DFT results

C₁₈H₁₅BrF₃NO (#1) was studied in rVV10 (remark: doubtful: the cell isn't fully relaxed), where its directionally averaged hole effective mass (harmonic mean) equals 4.017 m_0. Within MS-PBEl, BaLaAlO₄ (#107) (remark: doubtful) is found to have a directionally averaged hole effective mass (harmonic mean) of 1.264 m_0. C₆N₆O₃ (#4) (at a pressure of 6 GPa) was studied in rVV10 (remark: doubtful), where its directionally averaged hole effective mass (harmonic mean) equals 3.072 m_0. Within r²SCAN+D3(BJ), In3Ga3AsP5 (Pm) is found to have a directionally averaged hole effective mass (harmonic mean) of 0.264 m_0. Within r²SCAN+rVV10, Sr4Sn3O10 (I4/mmm) (+2.4% biaxial strain in the (100) plane, other dimensions held) is found to have a directionally averaged hole effective mass (harmonic mean) of 1.313 m_0. Within sX-LDA, SrPtP6 (C2/m) (remark: doubtful) is found to have a directionally averaged hole effective mass (harmonic mean) of 0.367 m_0. Within MS2, strontium pyrotantalate (#12) (remark: doubtful) is found to have a directionally averaged hole effective mass (harmonic mean) of 1.718 m_0. Within vdW-DF-cx, InCu₇O₄ (#12) is found to have a directionally averaged hole effective mass (harmonic mean) of 1.387 m_0. When unstrained CdSe (P63mc) is measured, the hole mass is 0.6 m_e (density-of-states). wurtzite cadmium selenide (uniaxial strain ε = +2.4% along [1-100]) was studied in OFR2, where its directionally averaged hole effective mass (harmonic mean) equals 0.232 m_0, its ΔE vs. the undeformed cell equals 1.830 meV atom⁻¹ and its uniaxial tensile stress (negative in compression) equals 1.003 GPa. InAlS₂Se (#36) (+3% biaxial (010) strain at constant perpendicular cell length) was studied in rev-vdW-DF2, where its directionally averaged hole effective mass (harmonic mean) equals 0.856 m_0, its ΔE vs. the undeformed cell equals 15.64 meV atom⁻¹ and its avg. in-plane stress (+ = tension) equals 3.407 GPa. potassium cyanide (#160) (at a pressure of 10 GPa) was studied in DFT-PBEsol (remark: doubtful), where its directionally averaged hole effective mass (harmonic mean) equals 2.840 m_0. Sr2TeI2 (R-3m) was studied in DFT (LDA), where its directionally averaged hole effective mass (harmonic mean) equals 0.512 m_0, its shear modulus (VRH average) equals 11.34 GPa, its Young's modulus E in the Hill approximation equals 29.21 GPa, its elastic constant C11 equals 42.45 GPa and its elastic constant C12 equals 13.43 GPa. In the lab, unstrained GaP (F-43m) shows a hole mass of 0.5 m_e (298 K). wurtzite gallium phosphide (#186) (shear strain of +1.5% between the [1-100] and [0001] directions) was studied in EV93, where its directionally averaged hole effective mass (harmonic mean) equals 0.310 m_0. Sn₄HfS₄Se₆ (#156) (keeping the Sn₄GeS₄Se₆ lattice) was studied in r²SCAN+D3(BJ), where its directionally averaged hole effective mass (harmonic mean) equals 0.599 m_0. cesium metaarsenite (#152) was studied in rMS-RPBEl, where its directionally averaged hole effective mass (harmonic mean) equals 1.159 m_0. Within GLLB-SC, Pb₂TiO₄ (#139) is found to have a directionally averaged hole effective mass (harmonic mean) of 0.518 m_0. C₆H₁₄F₂N₂O₁₀Sn₂ (#2) was studied in sX-LDA (remark: doubtful), where its directionally averaged hole effective mass (harmonic mean) equals 2.739 m_0. Within DFT-PBEsol, In₃AlO₆ (#36) (remark: doubtful) is found to have a directionally averaged hole effective mass (harmonic mean) of 1.760 m_0. MgZnMo₂N₄ (#164) (uniaxial strain ε = -1.2% along [0001]) was studied in DFT-PBEsol, where its directionally averaged hole effective mass (harmonic mean) equals 0.641 m_0, its ΔE vs. the undeformed cell equals 2.638 meV atom⁻¹ and its uniaxial tensile stress (negative in compression) equals -7.032 GPa. Within DFT (r2SCAN), LiBi₄Nb₃O₁₄ (#15) is found to have a directionally averaged hole effective mass (harmonic mean) of 1.288 m_0. Pb₂SnSiP₄ (#82) was studied in DFT (r2SCAN) (remark: doubtful: the gap is so narrow that the bands may be inverted), where its directionally averaged hole effective mass (harmonic mean) equals 0.482 m_0. C₈H₇BrSe₂ (#2) was studied in r²SCAN+D3(BJ) (remark: doubtful), where its directionally averaged hole effective mass (harmonic mean) equals 1.865 m_0. gallium(II) sulfide (#166) (uniaxial strain ε = +1.2% along [11-20]) was studied in rev-vdW-DF2, where its directionally averaged hole effective mass (harmonic mean) equals 0.364 m_0, its ΔE vs. the undeformed cell equals 0.829 meV atom⁻¹ and its uniaxial tensile stress (negative in compression) equals 1.116 GPa. Within DFT-PBEsol, SrTiF6 (Fm-3m) (remark: doubtful) is found to have a directionally averaged hole effective mass (harmonic mean) of 6.445 m_0.